PtN₂ [Pa-3], vanadium atom occupying a platinum lattice site, 1 in 8 by MN15 (remark: doubtful) -> total magnetization of the cell 1 μB